Computed values

Crystal	Space group	Theory	L* value	Colour parameter a*	CIELAB b* (+ yellow, − blue)	C*
tetragonal B2 Co2 N3 Sc3	No. 139	r²SCAN	68	-2	2	3
monoclinic Ag5 Ga2 In2	No. 12	r²SCAN	88	0.00	-1	1
tetragonal La3 S1 Se2	No. 139	r2SCAN+rVV10	58	16	10	19
Pd8AgSn2	Immm	r²SCAN	82	1	4	4